Calculated properties

Sn₃Zr₄Sc₂C₃ [C2/c, monoclinic], 119Sn Mössbauer spectroscopy
functional: r²SCAN
average isomer shift relative to CaSnO₃ or SnO₂: 2.14 mm/s

Sn₂Al₃IrLa₃ [P6̄2m, hexagonal]
functional: r²SCAN
Im ε_inter at ħω = 0.5 eV: 9.5
Im ε_inter at ħω = 0.75 eV: 12
Im ε_inter at ħω = 1 eV: 19
Im ε_inter at ħω = 1.25 eV: 20
Im ε_inter at ħω = 1.5 eV: 27
Im ε_inter at ħω = 2 eV: 21

BiScYTe [R3m, rhombohedral]
functional: r2SCAN+rVV10
reflectivity for light of wavelength 450 nm: 36 %
reflectivity for light of wavelength 550 nm: 35 %
reflectivity for light of wavelength 633 nm: 40 %
reflectivity for light of wavelength 650 nm: 40 %

Pd₁₂La₂As₇ [P3̄, trigonal]
functional: r²SCAN
electronic density of states at the Fermi level N(EF): 0.45 per eV per atom

Pd₇YGe₂ [I4/mmm, tetragonal]
functional: r²SCAN
bare plasma frequency ωpl: 3.99 eV
rms band velocity at the Fermi level: 6.13 ×10⁵ m/s
product of electrical resistivity ρ and carrier mean free path λ: 20.4 ×10⁻¹⁶ Ω m²
lowest plasma frequency ωp: 3.82 eV
highest plasma frequency ωp in any direction: 4.08 eV
resistivity scaling figure of merit ρλ for the best axis: 19.9 ×10⁻¹⁶ Ω m²

Pt₂RhMgB [P4/mmm, tetragonal]
functional: r²SCAN
CIELAB lightness: 83
CIE a*: -4
b* value: 0.00
CIE 1976 a,b chroma: 4

barium hexafluorostannate [R3̄, rhombohedral]
functional: r²SCAN
electron effective mass in the ab plane: 0.67 m0
effective mass of electrons along the crystallographic c axis: 0.65 m0

Ag3SF [R3]
functional: r²SCAN
electron effective mass in the ab plane: 0.31 m0
effective mass of electrons along the crystallographic c axis: 0.33 m0

SrScO(BO3) [Pnma]
functional: r²SCAN
per-atom electron population of the occupied Sc(3d) states: 1.1
DOS-weighted average of E − E_VBM over occupied Sc 3d states: -2.45 eV
per-atom electron population of the occupied B(2p) states: 1.0
DOS-weighted average of E − E_VBM over occupied B 2p states: -4.22 eV
per-atom electron population of the occupied O(2p) states: 5.0
DOS-weighted average of E − E_VBM over occupied O 2p states: -2.31 eV

La2SnBi6 [C2/m]
functional: r2SCAN+rVV10
ΔEf: -0.51 eV atom⁻¹

ZrCe₂Ba₃As₆ [C2/m, monoclinic]
functional: r2SCAN+rVV10
Bader partial charge averaged over Ba sites: 1.29 e
Bader partial charge averaged over Ce sites: 1.66 e
Bader partial charge averaged over Zr sites: 1.83 e
Bader partial charge averaged over As sites: -1.51 e

ordered W₀.₅Mo₀.₅Ni [Pm, monoclinic]
functional: r²SCAN
electronic density of states at the Fermi level N(EF): 0.87 per eV per atom

Al₃Ti₁₀Sb₃ [P6̄2m, hexagonal]
functional: r²SCAN
ΔEf: -0.47 eV atom⁻¹

Al₂FeNb [P4/mmm, tetragonal]
functional: r²SCAN
400–700 nm absorption cross section per volume of a sphere in water in the small-particle limit: 13 μm²/μm³
700–1350 nm absorption cross section per volume of a sphere in water in the small-particle limit: 5.9 μm²/μm³

Cs₂CuC₂O₆ [Fdd2, orthorhombic]
functional: r2SCAN shifted to the HSE06 gap
direct absorption edge (α = 1 μm⁻¹): 3.68 eV
calculated absorption onset energy minus bandgap: 0.06 eV
direct absorption edge (α = 10 μm⁻¹): 3.68 eV
absorption coefficient at 589 nm from direct transitions: 0.00 per μm
theoretical maximum power conversion efficiency of a 0.5 μm thick solar cell from direct absorption: 0.5 %

MoHfGaO₆ [P4₂nm, tetragonal]
functional: r2SCAN+U
ratio of bulk to shear moduli (K/G): 2.15
longitudinal sound velocity: 7.18 km s⁻¹
shear-wave speed cs: 3.84 km s⁻¹
average sound velocity: 4.29 km s⁻¹
characteristic Debye temperature Θ: 571 K
glass limit of κ_lat: 1.6 W/(m K)

Ir₃MgLa₅O₁₆ [P1̄, triclinic]
functional: r²SCAN
single-crystal elastic constant C11: 240 GPa
single-crystal elastic constant C12: 116 GPa
single-crystal elastic constant C13: 112 GPa
single-crystal elastic constant C22: 241 GPa
single-crystal elastic constant C23: 111 GPa
single-crystal elastic constant C33: 217 GPa

Ba2Fe(HP2O7)(P2O7) [P1]
functional: r2SCAN+U
electron mass parallel to the a-axis: 33 m0

NbGa₁₁La₆O₂₈ [C2, monoclinic]
functional: r²SCAN
electron effective mass: 5.40 m0

PtNiCuO₄ [Imma, orthorhombic]
functional: r2SCAN+U
per-atom electron population of the occupied Cu(3d) states: 9.3
DOS-weighted average of E − E_VBM over occupied Cu 3d states: -3.93 eV
per-atom electron population of the occupied Ni(3d) states: 8.2
DOS-weighted average of E − E_VBM over occupied Ni 3d states: -3.24 eV
per-atom electron population of the occupied Pt(5d) states: 7.6
DOS-weighted average of E − E_VBM over occupied Pt 5d states: -4.25 eV

AlMoHf₂ [Fm3̄m, cubic]
functional: r²SCAN
Hf–Al nearest-neighbor distance: 2.89 angstrom
Hf–Mo nearest-neighbor distance: 2.89 angstrom

φ-AgIn2 [I4/mcm]
functional: r²SCAN
Im ε_inter at ħω = 0.5 eV: 90
Im ε_inter at ħω = 0.75 eV: 64
Im ε_inter at ħω = 1 eV: 50
Im ε_inter at ħω = 1.25 eV: 35
Im ε_inter at ħω = 1.5 eV: 32
Im ε_inter at ħω = 2 eV: 18

Li2MgPd4Al [R-3m]
functional: r²SCAN
Bader partial charge averaged over Li sites: 0.85 e
Bader partial charge averaged over Mg sites: 1.57 e
Bader partial charge averaged over Pd sites: -1.27 e
Bader partial charge averaged over Al sites: 1.80 e

Ni₅Co₂La₄ [P2/m, monoclinic]
functional: r²SCAN
bare plasma frequency ωpl: 1.85 eV
rms band velocity at the Fermi level: 2.18 ×10⁵ m/s
product of electrical resistivity ρ and carrier mean free path λ: 34.6 ×10⁻¹⁶ Ω m²
lowest plasma frequency ωp: 1.55 eV
highest plasma frequency ωp in any direction: 1.99 eV
resistivity scaling figure of merit ρλ for the best axis: 28.9 ×10⁻¹⁶ Ω m²

SrFe2(SO3)4 [P2/m]
functional: r2SCAN+U shifted to the HSE06 gap
direct absorption edge (α = 1 μm⁻¹): 2.94 eV
calculated absorption onset energy minus bandgap: 0.07 eV
direct absorption edge (α = 10 μm⁻¹): 3.36 eV
absorption coefficient at 589 nm from direct transitions: 0.00 per μm
theoretical maximum power conversion efficiency of a 0.5 μm thick solar cell from direct absorption: 5.2 %

NiBiAgTe₃ [Pnma, orthorhombic]
functional: r2SCAN+rVV10
avg. Bader vol. (Ag): 20.7 Å3
avg. Bader vol. (Bi): 27.5 Å3
avg. Bader vol. (Ni): 13.9 Å3
avg. Bader vol. (Te): 31.0 Å3

Zr₂Mg [I4/mmm, tetragonal]
functional: r²SCAN
CIELAB lightness: 80
CIE a*: 1
b* value: -1
CIE 1976 a,b chroma: 2

Sn₂Au₂Mg₅ [Cmce, orthorhombic]
functional: r²SCAN
Mg–Au nearest-neighbor distance: 2.72 angstrom
Mg–Sn nearest-neighbor distance: 2.97 angstrom

Rh₄Sr₃Sb₄ [Immm, orthorhombic]
functional: r²SCAN
400–700 nm absorption cross section per volume of a sphere in water in the small-particle limit: 25 μm²/μm³
700–1350 nm absorption cross section per volume of a sphere in water in the small-particle limit: 6.6 μm²/μm³

Pa2Se4Cl [Ima2]
functional: r2SCAN+rVV10
Pa–Se nearest-neighbor distance: 2.77 angstrom
Pa–Cl nearest-neighbor distance: 2.79 angstrom

AlAgF₅ [Immm, orthorhombic]
functional: r²SCAN
Al–F nearest-neighbor distance: 1.80 angstrom
Ag–F nearest-neighbor distance: 2.04 angstrom

CeK₂S₃ [C2/m, monoclinic]
functional: r2SCAN+rVV10 shifted to the HSE06 gap
refractive index at 589 nm normal to the ab plane: 2.32
RI at 589 nm (along b): 2.63
index of refraction for a-polarized light (589 nm): 2.65